First-principles data

When the manganese iron boride MnFe6B2 (Immm) is calculated with r2SCAN, the net moment is 1.97 μB/atom.